First-principles data

formula, symmetry, system, method, remark, hole mass (harmonic mean over directions) [m_e], experiment
SnS, Cmce, -, LDA, -, 0.126, "SnS (orthorhombic, Pnma): hole mass = 0.95 m_e (density-of-states)"
CaVAsO6, "Cm, No. 8", "ε_biax = +1% in the (001) plane, all other strains zero", PBEsol, doubtful, 6.446, -